Calculated properties

| Formula | Case | Method | Remark | Result |
|---|---|---|---|---|
| the reaction HN(CH3)2* → N(CH3)2* + H* on Ni/Si-terminated NiSi(010) (axes b < a < c) | - | harmonic transition-state theory on r2SCAN+rVV10//rev-vdW-DF2 | the same calculation in rev-vdW-DF2 missed its lab check on barriers | log10 of the forward rate constant in s⁻¹ at 200 °C 8.4; log10 of the forward rate constant in s⁻¹ at 300 °C 9.2; log10 of the forward rate constant in s⁻¹ at 400 °C 9.8; log10 of the reverse rate coefficient in s⁻¹ per surface site at 300 °C, for unit coverages of the reacting species 5.7; log10 of the reactive sticking coefficient at 300 °C 0.0 |
| reaction Ni(Me-amd)2* → Ni(Me-amd)* + Me-amd* on Al-terminated Ni2Al3(10-11) | Me-amd: N,N'-dimethylacetamidinate | harmonic transition-state theory on optB88-vdW//rev-vdW-DF2 | the same calculation in rev-vdW-DF2 missed its lab check on barriers; no saddle, as the path falls straight to the products | log10 of the forward rate constant in s⁻¹ at 200 °C 11.6; log10 of the forward rate constant in s⁻¹ at 300 °C 11.8; log10 of the forward rate constant in s⁻¹ at 400 °C 11.9; log10 of the reverse rate coefficient in s⁻¹ per surface site at 300 °C, for unit coverages of the reacting species 1.1; log10 of the reactive sticking coefficient at 300 °C 0.0 |
| the reaction Mo(N(CH3)2)4* → Mo(CH3NCH2)(N(CH3)2)3* + H* on Mo(321) precovered with 5.4 Al per nm² | 1.67 nm² cell | harmonic transition-state theory on RPBE//rev-vdW-DF2 | may be too fast, as any rise to the separated fragments isn't counted; the reactant is unbound in this method, so this means little | log10 of the forward rate constant in s⁻¹ at 200 °C 11.5; log10 of the forward rate constant in s⁻¹ at 300 °C 11.8; log10 of the forward rate constant in s⁻¹ at 400 °C 12.0 |
| reaction NH* + O* → OH* + N* on Al/Cu-terminated θ-CuAl2(101) | - | harmonic transition-state theory on optB88-vdW//rev-vdW-DF2 | the same calculation in rev-vdW-DF2 missed its lab check on barriers | base-10 logarithm of the per-site forward rate constant in s⁻¹ at 200 °C and unit coverages -1.4; base-10 logarithm of the per-site forward rate constant in s⁻¹ at 300 °C and unit coverages 1.1; base-10 logarithm of the per-site forward rate constant in s⁻¹ at 400 °C and unit coverages 2.9 |
| SiFI* → SiF* + I* on the Si-terminated Mo5Si3(110) surface | - | harmonic transition-state theory on r2SCAN+rVV10//rev-vdW-DF2 | the same calculation in rev-vdW-DF2 missed its lab check on barriers | log10 of the forward rate constant in s⁻¹ at 200 °C 9.1; log10 of the forward rate constant in s⁻¹ at 300 °C 9.7; log10 of the forward rate constant in s⁻¹ at 400 °C 10.1; log10 of the reverse rate coefficient in s⁻¹ per surface site at 300 °C, for unit coverages of the reacting species 4.3 |
| reaction of adsorbed Rh(acac)3 with adsorbed O to Rh(acac)2* + CH3C(O)2CHC(CH3)O* on Rh(100) | acac: acetylacetonate | harmonic transition-state theory on optB88-vdW//rev-vdW-DF2 | the same calculation in rev-vdW-DF2 missed its lab check on barriers; the path may rise further; only an estimate, as no saddle converged | base-10 logarithm of the per-site forward rate constant in s⁻¹ at 200 °C and unit coverages 4.2; base-10 logarithm of the per-site forward rate constant in s⁻¹ at 300 °C and unit coverages 5.7; base-10 logarithm of the per-site forward rate constant in s⁻¹ at 400 °C and unit coverages 6.7; log10 of the reverse rate coefficient in s⁻¹ per surface site at 300 °C, for unit coverages of the reacting species -2.1 |
| Ir(CH2CHCH2)3* → Ir(CH2CHCH2)2(CH2CHCH)* + H* on Ir(111) precovered with 5.6 NH/nm² | surface cell area 1.61 nm² | harmonic transition-state theory on r2SCAN+rVV10//rev-vdW-DF2 | the same calculation in rev-vdW-DF2 missed its lab check on clean surfaces' barriers; the layer has a lower arrangement that the search missed; the search may have missed a lower arrangement of the layer; may be too fast, as any rise to the separated fragments isn't counted | log10 of the forward rate constant in s⁻¹ at 200 °C 7.0; log10 of the forward rate constant in s⁻¹ at 300 °C 8.0; log10 of the forward rate constant in s⁻¹ at 400 °C 8.7; base-10 logarithm of the reaction probability per incident gas molecule at 300 °C, if not blocked by the layer -1.8 |
| reaction ScCp3* → Sc(cyclo[CCHCHCHCH])Cp2* + H* on Al/Sc-terminated Al3Sc(111) precovered with 6.9 CH3 per nm² | surface cell area 2.03 nm² | harmonic transition-state theory on r2SCAN+rVV10//rev-vdW-DF2 | the same calculation in rev-vdW-DF2 missed its lab check on clean surfaces' barriers; the surface itself rearranges; the layer rearranges into a higher form than its reference, and a lower one may exist; may be too fast, as any rise to the separated fragments isn't counted | log10 of the forward rate constant in s⁻¹ at 200 °C -0.4; log10 of the forward rate constant in s⁻¹ at 300 °C 1.7; log10 of the forward rate constant in s⁻¹ at 400 °C 3.2; base-10 logarithm of the reaction probability per incident gas molecule at 300 °C, if not blocked by the layer -10.6 |
| decomposition of surface-bound RuO4 to surface-bound RuO3 and O on Ru(10-15) with 14.8 coadsorbed H atoms per nm² | surface cell area 1.35 nm² | harmonic transition-state theory on rev-vdW-DF2 | this method missed its lab check on clean surfaces' barriers; the layer rearranges into a higher form than its reference, and a lower one may exist; the layer has a lower arrangement that the search missed; may be too fast, as any rise to the separated fragments isn't counted; further bonds break past the saddle | log10 of the forward rate constant in s⁻¹ at 200 °C 9.2; log10 of the forward rate constant in s⁻¹ at 300 °C 9.8; log10 of the forward rate constant in s⁻¹ at 400 °C 10.2 |
| the reaction SiH3CH3* → SiH2CH3* + H* on Si-terminated Mo3Si(110) precovered with 11.1 C per nm² | 1.35 nm² cell | harmonic transition-state theory on rev-vdW-DF2 | this method missed its lab check on clean surfaces' barriers; the surface itself rearranges; the layer rearranges into a lower form than its reference; an adsorbed state may be short-lived; it may split as it lands; the layer has a lower arrangement that the search missed; counts from the reactant's rearranged layer; may include a further rebuilding of the surface | log10 of the forward rate constant in s⁻¹ at 200 °C 7.0; log10 of the forward rate constant in s⁻¹ at 300 °C 7.8; log10 of the forward rate constant in s⁻¹ at 400 °C 8.4 |
| CH2CCHCC* → CHCCHCC* + H* on the Al-terminated NiAl(100) surface | - | harmonic transition-state theory on rev-vdW-DF2 | this method missed its lab check on barriers | log10 of the forward rate constant in s⁻¹ at 200 °C 5.6; log10 of the forward rate constant in s⁻¹ at 300 °C 7.0; log10 of the forward rate constant in s⁻¹ at 400 °C 8.0; log10 of the reverse rate coefficient in s⁻¹ per surface site at 300 °C, for unit coverages of the reacting species 2.7 |
| the reaction Zr(CH3CH(CH2)CH3)I3* → ZrI3* + CH3CH(CH2)CH3* on Al-terminated D023-ZrAl3(110) | - | harmonic transition-state theory on rev-vdW-DF2 | this method missed its lab check on barriers; close to its periodic image, so may depend on the cell's size | log10 of the forward rate constant in s⁻¹ at 200 °C 6.4; log10 of the forward rate constant in s⁻¹ at 300 °C 7.5; log10 of the forward rate constant in s⁻¹ at 400 °C 8.4; log10 of the reverse rate coefficient in s⁻¹ per surface site at 300 °C, for unit coverages of the reacting species 7.8 |
| reaction AlH(CH3)2* → Al(CH3)2* + H* on Al-terminated RuAl(100) precovered with 1.9 tmm per nm² | 1.07 nm² cell, tmm: trimethylenemethane | harmonic transition-state theory on r2SCAN+rVV10//rev-vdW-DF2 | the same calculation in rev-vdW-DF2 missed its lab check on clean surfaces' barriers | log10 of the forward rate constant in s⁻¹ at 200 °C -2.0; log10 of the forward rate constant in s⁻¹ at 300 °C 0.8; log10 of the forward rate constant in s⁻¹ at 400 °C 2.7; log10 of the reverse rate coefficient in s⁻¹ per surface site at 300 °C, for unit coverages of the reacting species 8.6; base-10 logarithm of the reaction probability per incident gas molecule at 300 °C, if not blocked by the layer 0.0 |
| reaction Co(EtCp)2* → Co(cyclo[C(CHCH3)CHCHCHCH])(EtCp)* + H* on Co/Si-terminated CoSi2(110) | - | harmonic transition-state theory on r2SCAN+rVV10//rev-vdW-DF2 | the same calculation in rev-vdW-DF2 missed its lab check on barriers | log10 of the forward rate constant in s⁻¹ at 200 °C 3.9; log10 of the forward rate constant in s⁻¹ at 300 °C 5.4; log10 of the forward rate constant in s⁻¹ at 400 °C 6.4; log10 of the reverse rate coefficient in s⁻¹ per surface site at 300 °C, for unit coverages of the reacting species 4.9; log10 of the reactive sticking coefficient at 300 °C -0.1 |
| the reaction SiICH3* → CH3* + SiI* on Si/Ti-terminated C54-TiSi2(131) (axes a < b < c) | - | harmonic transition-state theory on r2SCAN+rVV10//rev-vdW-DF2 | the same calculation in rev-vdW-DF2 missed its lab check on barriers | log10 of the forward rate constant in s⁻¹ at 200 °C -2.6; log10 of the forward rate constant in s⁻¹ at 300 °C 0.1; log10 of the forward rate constant in s⁻¹ at 400 °C 1.9; log10 of the reverse rate coefficient in s⁻¹ per surface site at 300 °C, for unit coverages of the reacting species -3.2 |
| reaction AlH(dmap)* → AlH* + dmap* on Al/Cu-terminated η2-CuAl(001) (axes b < c < a) | dmap: 1-dimethylamino-2-propoxide | harmonic transition-state theory on RPBE//rev-vdW-DF2 | - | log10 of the forward rate constant in s⁻¹ at 200 °C -1.5; log10 of the forward rate constant in s⁻¹ at 300 °C 1.0; log10 of the forward rate constant in s⁻¹ at 400 °C 2.8; log10 of the reverse rate coefficient in s⁻¹ per surface site at 300 °C, for unit coverages of the reacting species 5.1 |
| the reaction CuCl* + Si(CH3)3* → Cu* + SiCl(CH3)3* on Cu(111) | - | harmonic transition-state theory on r2SCAN+rVV10//rev-vdW-DF2 | the same calculation in rev-vdW-DF2 missed its lab check on barriers; the path's real top is probably higher; only an estimate, as no saddle converged | base-10 logarithm of the per-site forward rate constant in s⁻¹ at 200 °C and unit coverages -5.5; base-10 logarithm of the per-site forward rate constant in s⁻¹ at 300 °C and unit coverages -2.5; base-10 logarithm of the per-site forward rate constant in s⁻¹ at 400 °C and unit coverages -0.4; log10 of the reverse rate coefficient in s⁻¹ per surface site at 300 °C, for unit coverages of the reacting species 1.4 |
| MoF5* → MoF4* + F* on Si-terminated tetragonal MoSi2(112) with 16.9 preadsorbed Si atoms/nm² | surface cell area 1.24 nm² | harmonic transition-state theory on RPBE//rev-vdW-DF2 | the surface itself rearranges; the layer rearranges into a lower form than its reference; an adsorbed state may be short-lived; a ligand has nearly left the adsorbed molecule; the layer has a lower arrangement that the search missed; counts from the reactant's rearranged layer; no saddle, as the path falls straight to the products; may be too fast, as any rise to the separated fragments isn't counted | log10 of the forward rate constant in s⁻¹ at 200 °C 12.5; log10 of the forward rate constant in s⁻¹ at 300 °C 12.4; log10 of the forward rate constant in s⁻¹ at 400 °C 12.4 |
| scission of SiCl3OH* into SiCl3* and OH* on Si-terminated WSi2 (112) in its tetragonal form, precovered with 12.9 O atoms per nm² | surface cell area 1.24 nm² | harmonic transition-state theory on r2SCAN+rVV10//rev-vdW-DF2 | the same calculation in rev-vdW-DF2 missed its lab check on clean surfaces' barriers; the surface itself rearranges; it may split as it lands; may include a further rebuilding of the surface; only an estimate, as no saddle converged | log10 of the forward rate constant in s⁻¹ at 200 °C -6.4; log10 of the forward rate constant in s⁻¹ at 300 °C -2.9; log10 of the forward rate constant in s⁻¹ at 400 °C -0.4 |
| surface reaction NH3(ads) + Br(ads) → NH2(ads) + HBr(ads) on W(110) | - | harmonic transition-state theory on optB88-vdW//rev-vdW-DF2 | the same calculation in rev-vdW-DF2 missed its lab check on barriers; a lower path, on which other bonds change too, may exist | base-10 logarithm of the per-site forward rate constant in s⁻¹ at 200 °C and unit coverages -5.7; base-10 logarithm of the per-site forward rate constant in s⁻¹ at 300 °C and unit coverages -2.6; base-10 logarithm of the per-site forward rate constant in s⁻¹ at 400 °C and unit coverages -0.4; log10 of the reverse rate coefficient in s⁻¹ per surface site at 300 °C, for unit coverages of the reacting species 10.2 |
| adsorbed TaCl5 reacting with adsorbed Al to give adsorbed TaCl4 plus adsorbed AlCl on the Al-terminated (110) surface of Al3Ta precovered with 17.2 Al per nm² | surface cell area 1.4 nm² | harmonic transition-state theory on rev-vdW-DF2 | this method missed its lab check on clean surfaces' barriers; an adsorbed state may be short-lived; may be too fast, as any rise to the separated fragments isn't counted | base-10 logarithm of the per-site forward rate constant in s⁻¹ at 200 °C and unit coverages 11.9; base-10 logarithm of the per-site forward rate constant in s⁻¹ at 300 °C and unit coverages 12.2; base-10 logarithm of the per-site forward rate constant in s⁻¹ at 400 °C and unit coverages 12.4 |
| SiH3N(CH3)2(ads) → N(CH3)2(ads) + SiH3(ads) on iPr-dad-precovered Co/Si-terminated CoSi(100) (0.6 iPr-dad per nm²) | 1.56 nm² cell, iPr-dad: 1,4-diisopropyl-1,4-diazabutadiene | harmonic transition-state theory on RPBE//rev-vdW-DF2 | it may split as it lands; only an estimate, as no saddle converged; may be too fast, as any rise to the separated fragments isn't counted | log10 of the forward rate constant in s⁻¹ at 200 °C 6.9; log10 of the forward rate constant in s⁻¹ at 300 °C 8.0; log10 of the forward rate constant in s⁻¹ at 400 °C 8.9 |
| reaction AlH(CH3)2* → AlH(CH3)* + CH3* on Al-terminated γ-TiAl(110) precovered with 17.5 Al per nm² | surface cell area 1.37 nm² | harmonic transition-state theory on r2SCAN+rVV10//rev-vdW-DF2 | the same calculation in rev-vdW-DF2 missed its lab check on clean surfaces' barriers; an adsorbed state may be short-lived; the barrier may be far too high, as the top wasn't joined to the reactant; no saddle, as the path falls straight to the products; the slab's lower magnetic state isn't used | log10 of the forward rate constant in s⁻¹ at 200 °C 8.9; log10 of the forward rate constant in s⁻¹ at 300 °C 9.5; log10 of the forward rate constant in s⁻¹ at 400 °C 9.9 |
| the reaction Si3H8* → SiH3SiH2* + SiH3* on Si-terminated NiSi2(111) precovered with 1.7 PF3 per nm² | 1.15 nm² cell | harmonic transition-state theory on optB88-vdW//rev-vdW-DF2 | the same calculation in rev-vdW-DF2 missed its lab check on clean surfaces' barriers; only an estimate, as no saddle converged | log10 of the forward rate constant in s⁻¹ at 200 °C 2.1; log10 of the forward rate constant in s⁻¹ at 300 °C 3.8; log10 of the forward rate constant in s⁻¹ at 400 °C 5.0 |